DFT results

alpha-quartz silicon(IV) oxide, Cu in an interstitial position neighboring a Hf-on-Si substitution (Cu_i–Hf_Si), charge +2, spin 1/2, about C1 symmetry, nucleus: Cu with 4 O at 1.89 to 2.24 Å, part of the defect and with the most spin by PBEsol on HSE06 geometries (remark: not checked against measurements) -> quadrupole coupling eQVzz/h of ⁶³Cu -51.6 MHz
m-hafnium(IV) oxide, Cu in an interstitial position neighboring an Al-on-Hf substitution (Cu_i–Al_Hf), charge +1, spin 1/2, about C1 symmetry, nucleus: Cu with 5 O at 1.90 to 2.30 Å, 1 Al at 2.49 Å and 1 Hf at 2.69 Å, part of the defect and with the most spin by r2SCAN on HSE06 geometries (remark: not checked against measurements) -> quadrupole coupling eQVzz/h of ⁶³Cu 35.5 MHz
wurtzite ZnO in P63mc, Cu on Zn's site next to Mg on Zn's site, charge +1, spin 1, about C1 symmetry, nucleus: Cu with 4 O at 1.89 to 1.90 Å, part of the defect and with the most spin by PBEsol on HSE06 geometries (remark: not checked against measurements) -> quadrupole coupling eQVzz/h of ⁶³Cu -55.7 MHz